Al₉Cu₃Ca₂ (space group C2/c) by DFT (r2SCAN) -> energy of formation -0.2 eV/atom